First-principles data

amorphous ZrO2 on amorphous Al2O3, Zr atom (bonded to 6 O at 2.06 to 2.26 Å; 2.4 Å from the defect's centre; 4.7 Å into the amorphous ZrO2 from the interface) at an O vacancy (charge +2; 5.7 Å into the amorphous ZrO2 from the interface) in a stack by PBEsol ΔSCF on HSE06 geometries (remark: atoms' shifts narrowly missed their lab check; one small model of the interface; includes a wider rearrangement of the stack) → Zr 3d core-level shift with respect to the mean binding energy in the interior of a-ZrO2 without the defect 0.41 eV, Zr 3d core-level shift in the initial-state approximation, relative to the average for atoms inside the amorphous ZrO2 in the absence of the defect 0.42 eV, final-state shift ΔEFS(Zr 3d) vs. the mean line inside a-ZrO2 without the defect -0.01 eV
o-Hf0.5Zr0.5O2(100)/a-SiO2 heterostructure, Zr atom (bonded to 6 O at 2.04 to 2.26 Å; 2.3 Å from the defect's centre; 4.0 Å into the orthorhombic Hf0.5Zr0.5O2 from the interface) at an O vacancy (charge +2; 4.5 Å into the orthorhombic Hf0.5Zr0.5O2 from the interface) in a stack by PBEsol ΔSCF on HSE06 geometries (remark: atoms' shifts narrowly missed their lab check; one small model of the interface; the alloy is an ordered stand-in) → Zr 3d chemical shift relative to the same atom in the absence of the defect 0.33 eV, initial-state Zr 3d binding energy shift relative to the same atom in the defect-free structure 0.35 eV, ΔEB^final(Zr 3d), screening term only, vs. the same atom without the defect -0.02 eV
monoclinic HfO2 (P21/c), Sc on Hf's site next to Zr on Hf's site, charge -1, atom: Zr with 7 O at 2.02 to 2.28 Å, part of the defect by HSE06 ΔSCF on r2SCAN geometries (remark: such values missed their lab check, which had only other elements) → ΔEB(Zr 3d) relative to Zr_Hf (q = 0) -0.28 eV
monoclinic ZrO2, Cl incorporated on the O sublattice paired with the Zr vacancy, charge -1, on the O site with 3 Zr at 2.05 to 2.16 Å, atom: Zr with 6 O at 1.94 to 2.26 Å and 1 Cl at 2.94 Å, 2.3 Å from the defect by HSE06 ΔSCF on r2SCAN geometries (remark: such values missed their lab check, which had only other elements) → change in zirconium 3d binding energy from its perfect-crystal value -0.26 eV
monoclinic Ga2O3, Be incorporated on the Ga sublattice paired with Zr incorporated on the Ga sublattice, charge 0, on the Ga site with 4 O at 1.84 to 1.87 Å and the Ga site with 6 O at 1.94 to 2.08 Å, atom: Zr with 6 O at 1.97 to 2.30 Å, part of the defect by PBEsol ΔSCF on r2SCAN geometries (remark: such values missed their lab check, which had only other elements) → ΔEB(Zr 3d) relative to Zr_Ga (q = +1) -0.50 eV
o-phase Hf0.5Zr0.5O2 with W(001) top and bottom electrodes and 6.0 added O per nm², Zr atom (bonded to 7 O at 2.04 to 2.49 Å; 2.9 Å from the defect's centre; 2.4 Å into the orthorhombic Hf0.5Zr0.5O2 from the electrode's outer plane that the polarization points towards) at a W vacancy (in the electrode's outer plane that the polarization points towards) in a stack by PBEsol ΔSCF on r2SCAN geometries (remark: atoms' shifts narrowly missed their lab check; one small model of the interface; the stack has a lower, rebuilt form; includes a wider rearrangement of the stack; atoms move off their sites; without the defect, a final state screened by an electron from the metal, up to 1 eV under the poorly screened one; a final state screened by an electron from the metal, up to 1 eV under the poorly screened one) → Zr 3d chemical shift relative to the same atom in the absence of the defect 0.65 eV, initial-state Zr 3d binding energy shift relative to the same atom in the defect-free structure 0.85 eV, ΔEB^final(Zr 3d), screening term only, vs. the same atom without the defect -0.20 eV